r²SCANh gives BeSe in P63/mmc a computed direct band gap of 3.52 eV, a D$_{calc}$ of 4.95 g/cm3 and a decomposition energy ΔE$_{d}$ (compound minus competing phases) of 573 meV atom⁻¹. Experiment gives BeSe (sphalerite, F-43m) a density of 4.315 g/cm³. Experiment gives BeSe (zincblende, F-43m) a smallest direct gap of 5.5 eV (direct gap at zone centre).

HSE06 predicts that HfZn$_{2}$Rb$_{2}$S$_{5}$ in Cmcm, No. 63 has a computed direct band gap of 1.83 eV and a computed E$_{g}$ (with SOC) of 1.78 eV.

HSE06 gives HfLa$_{2}$O$_{5}$ in Pnma, No. 62 a computed direct band gap of 5.30 eV.

r²SCAN+rVV10 predicts that La2ZrS5 in Pnma has a computed direct band gap of 1.39 eV.